Calculated properties

crystal & symmetry & case & theory & computed VBM–CBM gap [eV] & measured \\
\hline
Al4SbPAs2 & Pm & -1% biaxial strain in the (001) plane & HSE06@PBE & 1.12 & - \\
corundum-type Mg₄O₉Ta₂ & - & (112̄0)-plane biaxial strain: +1.5% & rSCAN & 4.77 & - \\
BeHg₃S₆Zn₂ & #8 & - & AM05 & 0.51 & - \\
berndtite (S₂Sn) & #164 & - & GW (G₀W₀@PBE) & 2.05 & band gap 2.2 eV (CdI2 type, berndtite) \\